With PBEsol, we obtain for Fe6Cu3PdRu2 in P4/mmm (on the lattice of Fe6Cu3PdNi2) a density of states within about 0.4 eV of the Fermi level of 0.968 states/eV per atom, a spin polarisation near the Fermi level of -25.20 % and a largest spin moment on one atom of 2.707 μB.